{"formula": "CsPbCl₃(110) on a CuGaS₂(101) substrate", "xc": "r²SCAN+rVV10", "W_sep [J m-2]": 0.542, "minimum distance across the interface d_min [Å]": 2.28, "interface dipole [eV]": -1.02}
{"formula": "In(101)–Mo₂C(101) (ζ-Fe2N structure) interface", "xc": "r²SCAN+rVV10", "W_sep [J m-2]": 2.44, "work of adhesion (limited to the metal's work of cohesion) [J m-2]": 1.03, "equilibrium contact angle [degrees]": 0, "interface spacing [Å]": 1.86}
{"formula": "WC(101̄0) on an Y₃Ge₅(001) substrate", "xc": "r²SCAN+rVV10", "W_sep [J m-2]": 2.95, "minimum distance across the interface d_min [Å]": 2.03, "work function difference (WC minus Y₃Ge₅) [eV]": 1.07}
{"formula": "Nb₂GaC(101̄0) on a MoB₂(101̄1) substrate", "xc": "r²SCAN+rVV10", "W_sep [J m-2]": 3.26, "minimum distance across the interface d_min [Å]": 2.10, "work function difference (Nb₂GaC minus MoB₂) [eV]": -1.01}
{"formula": "V₃Ge(100) on a Cr₂AlC(0001) substrate", "xc": "r²SCAN+rVV10", "W_sep [J m-2]": 5.28, "minimum distance across the interface d_min [Å]": 2.45, "work function difference (V₃Ge minus Cr₂AlC) [eV]": -0.538}
{"formula": "Fm-3m Pd(111) on Pnma SnSe(100)", "xc": "r²SCAN+rVV10", "remark": "this method failed a lab check: work of separation", "W_sep [J m-2]": 1.71}
{"formula": "Fd-3m Ge(100) on P63mc BeO(11-20), fit 2", "xc": "r²SCAN+rVV10", "W_sep [J m-2]": 0.454, "minimum distance across the interface d_min [Å]": 2.24, "interface dipole [eV]": 0.477}
{"formula": "GeSe(001) on a Cu₂CdSnTe₄(101) substrate", "xc": "r²SCAN+rVV10", "W_sep [J m-2]": 0.401, "minimum distance across the interface d_min [Å]": 2.75, "interface dipole [eV]": -0.228}
{"formula": "YPtSb(100) on a MgTa₂O₆(100) substrate", "xc": "r²SCAN+rVV10", "W_sep [J m-2]": 1.04, "minimum distance across the interface d_min [Å]": 2.09, "interface dipole [eV]": -0.944}
{"formula": "Au(111) on a Xe(111) substrate", "xc": "r²SCAN+rVV10", "remark": "this method failed a lab check: work of separation", "W_sep [J m-2]": 0.259}
{"formula": "F-43m ZnSe(100) on P42/nmc HfO2(001)", "xc": "r²SCAN+rVV10", "W_sep [J m-2]": 0.439, "minimum distance across the interface d_min [Å]": 2.04, "interface dipole [eV]": 0.444}
{"formula": "GdGaO₃(001) on a GeSe(001) substrate", "xc": "r²SCAN+rVV10", "W_sep [J m-2]": 0.703, "minimum distance across the interface d_min [Å]": 1.88, "interface dipole [eV]": -0.0457}